{"compound": "(210) Ni4CoHf surface", "space_group": "F-43m, #216", "method": "r2SCAN", "surface energy γ [J/m2]": 2.5}